formula	system	functional	remark	IAO partial charge on O in the ground state [e]
o-Hf$_{0.5}$Zr$_{0.5}$O$_2$(100) on a-SiO$_2$	O atom (bonded to 1 Zr at 1.91 Å and 1 Hf at 1.95 Å with an angle of 154°; 2.2 Å from the defect's centre; 0.8 Å into the orthorhombic Hf0.5Zr0.5O2 from the interface) at an O vacancy (charge +2; 3.0 Å into the orthorhombic Hf0.5Zr0.5O2 from the interface) in a stack	DFT-HSE06	one small model of the interface; the alloy is an ordered stand-in	-0.70
amorphous HfO$_2$/amorphous In$_2$O$_3$ heterostructure	O atom (bonded to 2 In at 2.06 to 2.10 Å and 1 Hf at 2.17 Å; 4.1 Å from the defect's centre; 1.4 Å into the amorphous In2O3 from the interface) at Al on In's site with added H (charge +1; 1.0 Å into the amorphous HfO2 from the interface) in a stack	DFT-HSE06	one small model of the interface	-0.83